DFT results

| Compound | Symmetry | System | Theory | Remark | Result |
|---|---|---|---|---|---|
| tetragonal Ni6SiS2 | I4mm | Ga-on-Si substitution (GaSi), on 1 of 4 sublattice sites | r2SCAN meta-GGA | - | lattice constant a 3.488 Å; lattice constant c 17.76 Å; mean distance from the doped site to its 12 nearest neighbours 2.498 Å; change in volume per atom 0.618 % |
| CaPd2Sb | Pnma | - | PET-OMat-S (machine-learned potential) | without LO-TO splitting | highest zone-center phonon 215 cm⁻¹ |
| cubic Rh7Pt intermetallic | Fm-3m | Ni-on-Pt substitution (NiPt), on 1 of 4 sublattice sites | r2SCAN meta-GGA | - | lattice constant a 7.611 Å; mean distance from the doped site to its 12 nearest neighbours 2.664 Å; change in volume per atom -0.964 % |
| hexagonal tungsten niobium sulfide WNbS4 | P-6m2 | neutral Nb vacancy (VNb), 24-atom simulation cell, with respect to the elemental phases | DFT-LDA | doubtful: it includes the strain energy of another functional's geometry | formation energy 5.9 eV |
| ScIrCoB2 | I-4m2 | neutral Ir vacancy, 25-atom cell, from the pure elements | DFT-LDA | doubtful: it includes the strain energy of another functional's geometry | formation energy 3.8 eV |
| V3Mo2Ru | P4/mmm | (110) surface, 4.3 Å film | r2SCAN meta-GGA | - | surface energy 2.9 J/m² |
| Mg3SSe2 | Immm | (100) surface, 9.5 Å film | EV93 | - | ionization energy 4.6 eV |
| Ti4Ta3NbTe4 | I4mm | - | r2SCAN+D3(BJ) | - | volume 21 Å³ per atom |
| trigonal palladium germanide Pd2Ge | P31m | Bi-on-Pd substitution (BiPd) (11-fold site), on 1 of 18 sublattice sites | r2SCAN+SOC | - | density of states within about 0.4 eV of the Fermi level 0.241 states/eV per atom |
| tetragonal vanadium molybdenum silicide VMo4Si10 | I4/mmm | - | r2SCAN meta-GGA | - | lattice constant a 3.185 Å; lattice constant c 39.06 Å |
| tetragonal Nb3W2Mo intermetallic | P4mm | - | optB88-vdW | - | density of states within about 0.2 eV of the Fermi level 0.597 states/eV per atom |
| orthorhombic SrZn intermetallic | Pnma | neutral C interstitial defect (C_i), supercell size: 32 atoms | DFT-LDA | - | density of states within about 0.4 eV of the Fermi level 0.786 states/eV per atom |
| RaAlO6I | P312 | neutral O interstitial, 27-atom cell | r2SCAN meta-GGA | doubtful: the cell's symmetry or starting geometry may have kept it from a lower structure | net spin moment of the cell 2 μB; largest spin moment on one atom 1.299 μB |
| trigonal CoCuSnBi intermetallic | P3m1 | neutral Bi interstitial (Bi_i), supercell size: 36 atoms | EV93 | - | density of states within about 0.4 eV of the Fermi level 0.595 states/eV per atom |
| tetragonal lanthanum ruthenium rhodium germanide La2Ru3RhGe4 | P-4m2 | neutral La interstitial (La_i), 30-atom simulation cell, with respect to the elemental phases | BEEF-vdW | doubtful: it includes the strain energy of another functional's geometry | formation energy 5.8 eV |
| orthorhombic CrRu3 intermetallic | Imm2 | - | r2SCAN meta-GGA | - | lattice constant a 2.681 Å; lattice constant b 8.423 Å; lattice constant c 4.618 Å |
| monoclinic TeAsI | P2_1/m | - | GW (G0W0@r2SCAN) | - | calculated smallest direct gap 1.400 eV |
| TaWSe4 | Pmma | sheet, 1 layer | r2SCAN+rVV10 | - | density of states within about 0.2 eV of the Fermi level 0.454 states/eV per atom |
| trigonal La2Pd6Sn intermetallic | P-3m1 | (10-11) surface, t_film = 3.9 Å | DFT (PBEsol) | - | density of states within about 0.2 eV of the Fermi level 0.430 states/eV per atom |
| Zr2MoGe2 | P4/mbm | - | DFT-LDA | - | density of states within about 0.2 eV of the Fermi level 0.356 states/eV per atom |
| Sn8Si7C | Cm | neutral Sn interstitial, 48-atom cell, from the pure elements | DFT (PBEsol) | doubtful | formation energy 0.9 eV |
| (11-20)-oriented trigonal cesium rhodium selenide CsRhSe2 surface | P-3m1 | t_film = 9.7 Å | rev-vdW-DF2 | doubtful: it includes the strain energy of another functional's geometry | surface energy 0.6 J/m² |
| monoclinic ordered Hf0.75Ti0.25S0.5SeTe0.5 | Cm | - | vdW-DF-C09 | doubtful: it includes the strain energy of another functional's geometry | energy of mixing from Hf2SSe2Te and Ti2SSe2Te in the Pm structure 13.88 meV/atom |
| delta-Ni2Al3 | P-3m1 | As-on-Al substitution (AsAl) (11-fold site), on 1 of 18 sublattice sites | HSE06 hybrid DFT | - | density of states within about 0.4 eV of the Fermi level 0.197 states/eV per atom |
| monoclinic palladium platinum silicide PdPt3Si8 | C2/m | - | MACE-MPA-0 (machine-learned potential) | - | volume 16 Å³ per atom |
| ZrCu2In | Fm-3m | (110) surface, 4.5 Å film | HSE06 hybrid DFT | - | calculated band gap 0.0 eV |
| LaRhAgGa2 | P4/nmm | (100) surface, 8.6 Å film | r2SCAN meta-GGA | - | density of states within about 0.2 eV of the Fermi level 0.656 states/eV per atom |
| PbSnSSe | Cm | (010) surface, 4.2 Å film | HSE06 hybrid DFT | - | ionization energy 5.6 eV |
| monoclinic vanadium tin platinum selenide VSnPt2Se8 | C2/m | free-standing 2D crystal, 2L | HSE06 hybrid DFT | - | electron affinity 4.9 eV |
| (100)-oriented tetragonal zirconium nickel germanide Zr4NiGe surface | I422 | t_film = 13.0 Å | DFT (PBEsol) | - | work function 3.1 eV |
| InAl2As3 | Cc | (010) surface, 6.2 Å film | SOGGA | - | ionization energy 5.2 eV |
| rhombohedral Zn5Cd2S6Se | R3m | neutral S vacancy (VS) (site 1 of 6), 42-atom simulation cell, with respect to the elemental phases | r2SCAN meta-GGA | - | formation energy 4.2 eV |